First-principles data

[PBEsol] Sr3RhIn3Sn2 [P-62m], (10-10) surface, 13.3 Å film: density of states within about 0.2 eV of the Fermi level = 0.676 states/eV per atom
[HISS] Pt₄Pd₃ [Immm]: density of states within about 0.2 eV of the Fermi level = 1.169 states/eV per atom
[PBEsol] (10-10)-oriented BaNi₃ surface [R-3m], d_slab = 11.7 Å: density of states within about 0.2 eV of the Fermi level = 1.155 states/eV per atom
[optPBE-vdW] NbIr [P21/m], (001) surface, 19.5 Å film: density of states within about 0.2 eV of the Fermi level = 0.760 states/eV per atom